DFT results

1. Cu4C4N4TeSeS2 (Cm, No. 8): r2SCAN+SOC (remark: doubtful: it includes the strain energy of another functional's geometry) mixing enthalpy with respect to Pm Cu2C2N2SeS and Pm Cu2C2N2TeS 1.656 meV/atom